Computed values

When orthorhombic TbPtSn in Pnma is calculated with r²SCAN, the mean Bader charge on terbium atoms is 1.64 e, the mean Bader charge on platinum atoms is -1.72 e and the mean Bader charge on tin atoms is 0.07 e.